{"compound": "Ni", "space_group": "No. 225", "system": "He interstitial defect (He_{i}), FM order, global-minimum site, CN(He–Ni) = 4", "method": "RPBE", "minimum He-Ni distance [Å]": 1.79, "d(He–nearest ideal Ni site) [Å]": 1.54}